## intermetallic YRh₂Zn₃ (P6/mmm, hexagonal)
GGA-PBEsol results
elastic stiffness coefficient c33: 254.0 GPa
elastic stiffness coefficient c44: 60.65 GPa
Poisson's ratio (Hill): 0.332
isotropic aggregate VP: 4.916 km/s
speed of sound (shear waves, polycrystal): 2.466 km/s
Debye temperature (elastic): 325.5 K

## ordered Zn₀.₂₅Hg₀.₇₅S (R3m, rhombohedral)
PET-OMAD-S (machine-learned potential) results
elastic stiffness coefficient c44: 15.63 GPa
Poisson's ratio (Hill): 0.370
isotropic aggregate VP: 3.479 km/s
speed of sound (shear waves, polycrystal): 1.581 km/s
Debye temperature (elastic): 184.8 K

## Ta4BC (P4/mbm)
r2SCAN meta-GGA results
mass per unit volume: 15.60 g/cm3
average nearest-neighbour interatomic distance: 2.372 Å
cell length a: 5.665 Å
lattice constant c: 9.905 Å
average first-shell bond length around the Ta site: 2.752 Å

## CuPbOS (P4/nmm, tetragonal)
r2SCAN meta-GGA results
calculated bandgap energy: 0.0 eV

## intermetallic AgAu₂InBi₂ (P-4m2, tetragonal)
GGA-PBEsol results
average DOS within approximately ±0.2 eV of the Fermi level: 0.399 states/eV per atom

## TaMn2P2 (I4/mmm)
HSE06 hybrid DFT results
remark: doubtful: it includes the strain energy of another functional's geometry
ΔHf: 0.2 eV per atom

## tungsten zirconium telluride WZrTe₄ (Cmm2, orthorhombic)
rev-vdW-DF2 results
average volume per atom: 28 Å³/atom

## BaSrAgBi (F-43m), +2% biaxial strain in the (111) plane, other dimensions held
GGA-PBEsol results
strain energy: 5.778 meV atom⁻¹
mean in-plane stress σ∥ (positive = tensile): 1.417 GPa

## Co4PtPd2Ni3 (P4mm), at 5 GPa
v2-sregTM results
total magnetic moment per atom: 1.0 μ_B/atom

## intermetallic ReFe₂Al (F-43m, cubic), in the unit cell of MnFe₂Al
r2SCAN+SOC results
total magnetic moment per atom: 1.2 μ_B/atom

## iron silver oxide FeAgO₄ (I-4, tetragonal), biaxially strained by +1.6% in the (100) plane, cell otherwise fixed
r2SCAN meta-GGA results
average DOS within approximately ±0.2 eV of the Fermi level: 0.367 states/eV per atom
electron spin polarization in an energy window around EF: 65.06 %
largest atomic spin magnetic moment: 1.101 μ_B

## Y₂Si₂O₇ (Fd-3m, cubic), uniaxially strained by -1% along [110]
HSE06 hybrid DFT results
calculated lowest direct band-gap energy E_dir: 6.788 eV